First-principles data

Q: What does ωB97X-D3(BJ) give for the transition state for the gas-phase ligand-exchange reaction RhF6 + Zn(C2H5)2 → Rh(C2H5)F5 + Zn(C2H5)F (quartet path, step 2 of 2)?
A: The absolute frequency of the imaginary mode is 224 1/cm, the rhodium–carbon interatomic distance for the additional bond joining the reactants is 2.79 angstrom, the Mayer bond order of the additional Rh–C bond between the two reactants is 0.15, the length of the shorter additional bond between the reactants (F-Zn) is 1.98 angstrom, the F–Zn Mayer bond order (shorter extra bond linking the reactants) is 0.34 and the F–Zn bond length for the longer additional bond between the two reactants is 2.00 angstrom.

Q: What does B3LYP-D4/C-PCM give for the second transition state in the aqueous cleavage of the Hf-N bond of Hf(OH)3-NH2 (a cluster model of the oxidised surface of a nitride of Hf) by HF with H3O⁺ (3 further explicit waters, etchant at 1 mol/L, its parts already together, a path on which the metal first binds the new group; at this point: Hf-N breaks)?
A: The imaginary-mode frequency νi (magnitude) is 165 1/cm.

Task: estimate the ωB97X-D3(BJ) result for the gas-phase protonolysis TS for Pt(CH3O)Cl(CO)2 + CH3OH → Pt(CH3O)2(CO)2 + HCl (singlet PES, step 1/2).
Answer: absolute frequency of the imaginary mode 56 1/cm and overall charge on the first reactant's atoms by Hirshfeld (stockholder) partitioning -0.11 e

Task: estimate the ωB97X-D3(BJ) result for the gas-phase protonolysis TS for Sn(CH3)(NH2)3 + NH3 → Sn(NH2)4 + CH4 (on the singlet surface).
Answer: absolute frequency of the imaginary mode 1468 1/cm and overall charge on the first reactant's atoms by Hirshfeld (stockholder) partitioning -0.10 e

Q: What does B3LYP-D4/C-PCM give for the second transition state in the aqueous cleavage of the Al-O bond of Al(OH)2(H2O)-OAl(OH)2(H2O) (a cluster model of Al2O3) by HCl (3 further explicit waters, etchant at 1 mol/L, its parts already together, a path on which the metal first binds the new group; at this point: Al-O breaks) (remark: the vibrations don't confirm a saddle)?
A: The imaginary-mode frequency νi (magnitude) is 27 1/cm.

Q: What does ωB97X-D3(BJ) give for the transition state of the gas-phase ligand exchange Al(CH3CH(CH3)O)(CH3)2 + SiCl(CH3)3 → Al(CH3CH(CH3)O)(CH3)Cl + Si(CH3)4 (on the singlet surface)?
A: The absolute frequency of the imaginary mode is 235 1/cm and the overall charge on the first reactant's atoms by Hirshfeld (stockholder) partitioning is -0.09 e.

Task: estimate the ωB97X-D3(BJ) result for the transition state of the gas-phase ligand exchange Ni(acac)2 + Al(CH3)2Cl → Ni(acac)Cl + Al(acac)(CH3)2 (triplet path, step 2 of 2; acac: acetylacetonate).
Answer: absolute frequency of the imaginary mode 98 1/cm, oxygen–aluminum interatomic distance for the additional bond joining the reactants 2.17 angstrom, Mayer bond order of the additional O–Al bond between the two reactants 0.29, overall charge on the first reactant's atoms by Hirshfeld (stockholder) partitioning 0.29 e and summed atomic spin populations Σρ_spin of the reactant 1 fragment 1.92

Task: estimate the ωB97X-D3(BJ) result for the transition state of the gas-phase protolysis Ti(N(CH3)2)4 + CH3CH(CH3)OH → Ti(CH3CH(CH3)O)(N(CH3)2)3 + HN(CH3)2 (on the singlet surface).
Answer: absolute frequency of the imaginary mode 604 1/cm and overall charge on the first reactant's atoms by Hirshfeld (stockholder) partitioning -0.02 e

Task: estimate the ωB97X-D3(BJ) result for the transition state of the gas-phase protolysis SiH(N(CH3)2)3 + PH3 → CH3N(CH3)SiH(PH2)N(CH3)CH3 + HN(CH3)2 (on the singlet surface).
Answer: absolute frequency of the imaginary mode 161 1/cm and overall charge on the first reactant's atoms by Hirshfeld (stockholder) partitioning 0.36 e

Task: estimate the ωB97X-D3(BJ) result for the transition state of the gas-phase protolysis HfF4 + CH3C(O)OH → Hf(CH3C(O)O)F3 + HF (singlet path).
Answer: absolute frequency of the imaginary mode 155 1/cm and overall charge on the first reactant's atoms by Hirshfeld (stockholder) partitioning -0.07 e

Q: What does ωB97X-D3(BJ) give for the transition state of the gas-phase silylation WH2Cp2 + Si2Cl6 → WH(SiCl3)Cp2 + SiHCl3 (singlet path)?
A: The absolute frequency of the imaginary mode is 137 1/cm, the hydrogen–silicon interatomic distance for the additional bond joining the reactants is 1.93 angstrom, the Mayer bond order of the additional H–Si bond between the two reactants is 0.14 and the overall charge on the first reactant's atoms by Hirshfeld (stockholder) partitioning is 0.69 e.

Q: What does ωB97X-D3(BJ) give for the transition state of the gas-phase oxidative addition Rh(hfac)(CO)2 + CH3OH → RhH(CH3O)(hfac)(CO)2 (singlet path; hfac: hexafluoroacetylacetonate)?
A: The absolute frequency of the imaginary mode is 1222 1/cm and the overall charge on the first reactant's atoms by Hirshfeld (stockholder) partitioning is 0.14 e.

Task: estimate the ωB97X-D3(BJ) result for the gas-phase protonolysis TS for TaI5 + CH3SH → Ta(CH3S)I4 + HI (on the singlet surface).
Answer: absolute frequency of the imaginary mode 514 1/cm and overall charge on the first reactant's atoms by Hirshfeld (stockholder) partitioning 0.02 e

Task: estimate the ωB97X-D3(BJ) result for the transition state of the gas-phase protolysis In(CH3)3 + CH3SH → In(CH3S)(CH3)2 + CH4 (singlet path).
Answer: absolute frequency of the imaginary mode 1275 1/cm and overall charge on the first reactant's atoms by Hirshfeld (stockholder) partitioning 0.02 e

Task: estimate the ωB97X-D3(BJ) result for the transition state of the gas-phase ligand exchange Sc(Me-amd)Cp2 + Si2H6 → ScHCp2 + CH3NC(CH3)N(CH3)SiH2SiH3 (singlet path, step 1 of 2; Me-amd: N,N'-dimethylacetamidinate).
Answer: absolute frequency of the imaginary mode 78 1/cm, scandium–silicon interatomic distance for the additional bond joining the reactants 3.08 angstrom, Mayer bond order of the additional Sc–Si bond between the two reactants 0.19 and overall charge on the first reactant's atoms by Hirshfeld (stockholder) partitioning 0.07 e

Q: What does ωB97X-D3(BJ) give for the transition state of the gas-phase abstraction Cu(Me-amd) + OH → Cu(CH3NC(CH2)NCH3) + H2O (doublet path; Me-amd: N,N'-dimethylacetamidinate)?
A: The absolute frequency of the imaginary mode is 1071 1/cm, the copper–oxygen interatomic distance for the additional bond joining the reactants is 2.03 angstrom, the Mayer bond order of the additional Cu–O bond between the two reactants is 0.43, the overall charge on the first reactant's atoms by Hirshfeld (stockholder) partitioning is 0.21 e and the summed atomic spin populations Σρ_spin of the reactant 1 fragment is 1.00.